Computed values

r²SCAN+rVV10 run on half-Heusler LiMgBi (F-43m) finished: calculated density = 5.21 g/cm³, energy above the convex hull of competing phases = 179 meV atom⁻¹, E_coh per atom = 2.34 eV atom⁻¹
DFT (r2SCAN) run on Sc₂Ra₂O₅ (I4/mmm), NSP calculation finished: calculated density = 6.78 g/cm³, E_coh per atom = 6.09 eV atom⁻¹
DFT (r2SCAN) run on Ba2NdCu3O6 (P4/mmm) finished: calculated density = 6.49 g/cm³, energy above the convex hull of competing phases = -19 meV atom⁻¹, total DOS at the Fermi energy = 0.12 per eV per atom
DFT (r2SCAN) run on Ti5Nb5Ge6 (Amm2) finished: calculated density = 7.27 g/cm³, energy above the convex hull of competing phases = 27 meV atom⁻¹, E_coh per atom = 5.55 eV atom⁻¹, total DOS at the Fermi energy = 0.68 per eV per atom
r²SCAN+rVV10 run on Pt₃NaO₄ (Pm-3n) finished: calculated density = 12.17 g/cm³, energy above the convex hull of competing phases = -29 meV atom⁻¹, E_coh per atom = 4.80 eV atom⁻¹, total DOS at the Fermi energy = 0.13 per eV per atom
r²SCAN+rVV10 run on BiLuO₄ (P2/m) finished: calculated density = 8.44 g/cm³, energy above the convex hull of competing phases = 295 meV atom⁻¹, E_coh per atom = 5.05 eV atom⁻¹
r²SCAN+rVV10 run on Nb₂CSe₂ (P-3m1) finished: calculated density = 6.80 g/cm³, energy above the convex hull of competing phases = -49 meV atom⁻¹, E_coh per atom = 6.26 eV atom⁻¹, total DOS at the Fermi energy = 0.19 per eV per atom
r²SCAN+rVV10 run on BiLiTeO₆ (P312) finished: calculated density = 6.41 g/cm³, energy above the convex hull of competing phases = 140 meV atom⁻¹, E_coh per atom = 3.85 eV atom⁻¹
DFT (r2SCAN) run on TlGaF6 (R-3) finished: calculated density = 6.05 g/cm³, energy above the convex hull of competing phases = 14 meV atom⁻¹, E_coh per atom = 3.71 eV atom⁻¹
DFT (r2SCAN) run on CO₂ (I-42d) finished: calculated density = 3.22 g/cm³, energy above the convex hull of competing phases = 412 meV atom⁻¹, E_coh per atom = 5.38 eV atom⁻¹; vs experiment: CO2 (cubic, Pa-3): density 1.56 g/cm³ (194 K)
DFT (r2SCAN) run on SnTiCa₂O₆ (P2₁/c) finished: calculated density = 4.84 g/cm³, energy above the convex hull of competing phases = 9 meV atom⁻¹, E_coh per atom = 5.88 eV atom⁻¹
DFT (r2SCAN) run on Ca2GaPaO6 (P21/c) finished: calculated density = 6.19 g/cm³, energy above the convex hull of competing phases = 64 meV atom⁻¹, E_coh per atom = 6.22 eV atom⁻¹
r²SCAN+rVV10 run on CdGaI3 (R-3) finished: calculated density = 5.12 g/cm³, energy above the convex hull of competing phases = 79 meV atom⁻¹, E_coh per atom = 2.24 eV atom⁻¹
DFT (r2SCAN) run on NbNaB₂O₆ (Cc) finished: calculated density = 2.88 g/cm³, E_coh per atom = 6.33 eV atom⁻¹
DFT (r2SCAN) run on V₄BaK₂N₈ (P4mm) finished: calculated density = 3.81 g/cm³, E_coh per atom = 5.02 eV atom⁻¹, total DOS at the Fermi energy = 0.019 per eV per atom
DFT (r2SCAN) run on Ti4B4H (Pmm2) finished: calculated density = 4.54 g/cm³, E_coh per atom = 5.91 eV atom⁻¹, total DOS at the Fermi energy = 0.377 per eV per atom
DFT (r2SCAN) run on Nb₆TiS₈ (P2/m) finished: calculated density = 5.77 g/cm³, energy above the convex hull of competing phases = 44 meV atom⁻¹, E_coh per atom = 5.68 eV atom⁻¹, total DOS at the Fermi energy = 0.38 per eV per atom
DFT (r2SCAN) run on Tm3Cu4Si4 (Immm) finished: calculated density = 7.90 g/cm³, energy above the convex hull of competing phases = 14 meV atom⁻¹, total DOS at the Fermi energy = 0.40 per eV per atom
DFT (r2SCAN) run on Y2Os2I (P-6m2) finished: calculated density = 8.50 g/cm³, energy above the convex hull of competing phases = 68 meV atom⁻¹, E_coh per atom = 5.78 eV atom⁻¹, total DOS at the Fermi energy = 0.99 per eV per atom
DFT (PBE) run on Pt₂IrTh₂Ba (Cmcm) finished: calculated density = 12.42 g/cm³, E_coh per atom = 6.38 eV atom⁻¹, total DOS at the Fermi energy = 0.71 per eV per atom
DFT (r2SCAN) run on Fe₂LuSiC (Cmcm) finished: calculated density = 8.35 g/cm³, energy above the convex hull of competing phases = -28 meV atom⁻¹, E_coh per atom = 5.64 eV atom⁻¹, total DOS at the Fermi energy = 0.33 per eV per atom
DFT (r2SCAN) run on La2CoCuGa6 (P4mm) finished: calculated density = 7.15 g/cm³, energy above the convex hull of competing phases = 34 meV atom⁻¹, E_coh per atom = 3.91 eV atom⁻¹, total DOS at the Fermi energy = 0.32 per eV per atom
DFT (r2SCAN) run on Ag₂SrCl₄ (I422) finished: calculated density = 4.28 g/cm³, E_coh per atom = 3.33 eV atom⁻¹
DFT (r2SCAN) run on InPtLu (P-62m) finished: calculated density = 12.93 g/cm³, energy above the convex hull of competing phases = -59 meV atom⁻¹, E_coh per atom = 5.22 eV atom⁻¹, total DOS at the Fermi energy = 0.67 per eV per atom
r²SCAN+D4 run on HgCl₂ (C2/m) finished: calculated density = 5.28 g/cm³; vs experiment: HgCl2 (Pnma): density 5.45 g/cm³ (293 K)
DFT (r2SCAN) run on AuPtZr (Pnma) finished: calculated density = 14.82 g/cm³, energy above the convex hull of competing phases = 18 meV atom⁻¹, E_coh per atom = 5.89 eV atom⁻¹, total DOS at the Fermi energy = 0.34 per eV per atom
r²SCAN+rVV10 run on InNaSe₂ (R-3m) finished: calculated density = 5.19 g/cm³, energy above the convex hull of competing phases = -63 meV atom⁻¹, E_coh per atom = 3.31 eV atom⁻¹
DFT (PBE) run on AlNaK₄S₄ (I-4) finished: calculated density = 1.87 g/cm³, energy above the convex hull of competing phases = 78 meV atom⁻¹, E_coh per atom = 3.17 eV atom⁻¹
r²SCAN+rVV10 run on UBaO₄ (P-1) finished: calculated density = 6.55 g/cm³, E_coh per atom = 6.60 eV atom⁻¹; vs experiment: UBaO4 (orthorhombic, Pbcm): density 7.56 g/cm³ (298 K)
r²SCAN+rVV10 run on GaTlSi₃As₄ (C2/m) finished: calculated density = 4.78 g/cm³, energy above the convex hull of competing phases = 47 meV atom⁻¹, E_coh per atom = 3.69 eV atom⁻¹
DFT (r2SCAN) run on ZrGeSb (P4/nmm) finished: calculated density = 7.46 g/cm³, E_coh per atom = 4.69 eV atom⁻¹, total DOS at the Fermi energy = 0.32 per eV per atom
r²SCAN+rVV10 run on YCaOF₃ (P4/nmm) finished: calculated density = 4.23 g/cm³, energy above the convex hull of competing phases = 10 meV atom⁻¹, E_coh per atom = 6.28 eV atom⁻¹